Computed values

We ran r2SCAN+rVV10 on PSe [C2/m] and found that its mean Bader basin volume (P) is 23.2 Å³ and its mean Bader basin volume (Se) is 30.2 Å³.